Simulation summary

Crystal & Symmetry & Functional & Atomic volume [Å3/atom] \\
\hline
Pd₄Au₃Sn₂ & No. 12 & DFT (r2SCAN) & 17 \\
Cr₂CoRu & No. 71 & DFT (r2SCAN) & 13 \\
ordered Mg₀.₇₅Zn₀.₂₅Au & No. 123 & DFT (r2SCAN) & 17 \\
Ba₄ScWReO₁₂ & No. 160 & DFT (r2SCAN) & 14 \\